{"formula": "a CuInP2S6-type monolayer of CuBiP2S6", "case": "uniform polarization reversal at fixed lattice", "xc": "r2SCAN meta-GGA", "remark": "not checked against measurements", "switching barrier [meV per 10-atom cell]": 213.00}
{"formula": "CuAlP2Se6 monolayer, CuInP2S6 structure type", "case": "uniform switching path, fixed lattice constants", "xc": "HSE06 on r²SCAN+rVV10 geometries", "remark": "not checked against measurements; rough at this method's coarser settings; not at this method's own saddle", "switching barrier [meV per 10-atom cell]": 50.44}